Computed values

A neutral Sc vacancy in ScZr3N in Pm-3m (35-atom cell) was studied in r²SCAN, where its average nearest-neighbor outward relaxation at the defect site equals 0.011 Å and its maximum atomic displacement in the host lattice equals 0.048 Å. Na replacing Ca in B1 Ca1 Cu1 N1 in P4/nmm, tetragonal (1-in-8 replacement) was studied in HSE, where its energy of substitution equals 1.86 eV. Within r²SCAN, a neutral Ga vacancy (next to 6 Ga, 3 Nb and 3 Zr) in C2 Ga2 Nb1 Zr3 in P3m1, trigonal (32-atom simulation cell) is found to have a mean density of states in a window of roughly ±0.4 eV centred on E_F of 0.420 states/eV per atom. Se substituting for Br in CuAs7PS7Br in P21/c (1 in 4) was studied in r2SCAN+D4, where its energy of substitution equals 1.90 eV. a (001)-oriented Mo1 Ni3 surface in Pmmn, orthorhombic (4.4 Å thick film) was studied in PET-OMat-S (machine-learned potential), where its surface formation energy equals 2.18 J/m2. Within mBEEF, a (100)-oriented Ca1 Mn1 Sb2 surface in P4/nmm, tetragonal (8.6 Å thick film) (remark: not the ground state; doubtful) is found to have a workfunction of 3.94 eV. Within r²SCAN, an isolated sheet of Al1 Ga1 In2 S3 Se1 (remark: doubtful) is found to have an ionisation energy of 6.46 eV. Within HISS, Cd replacing Zn in Mn4 N3 Zn1 in P6₃/mmc, hexagonal (with 25% cadmium) is found to have a total magnetic moment per cell of 65.16 Bohr magnetons and a largest local magnetic moment (spin contribution) of 4.026 Bohr magnetons.